{"compound": "molybdenum", "space_group": "Im-3m, #229", "system": "unsupported Ø 1.01 nm nanowire with [100] axial orientation, made, 16 atoms per period", "method": "RPBE on rescaled r2SCAN geometries", "remark": "this method missed its lab check on elements' work functions", "work function [eV]": 3.88}
{"compound": "ethylcyclopentadienyl on the Ru(10-15) surface", "system": "simulation cell of 1.69 nm² in the surface plane", "method": "rev-vdW-DF2", "work function (0.6 per nm²) [eV]": 4.40, "mean Bader charge per adsorbate (0.6 per nm²) [e]": -0.24, "work function (1.2 per nm²) [eV]": 3.96, "mean Bader charge per adsorbate (1.2 per nm²) [e]": -0.35, "work function (1.8 per nm²) [eV]": 3.80, "mean Bader charge per adsorbate (1.8 per nm²) [e]": -0.36}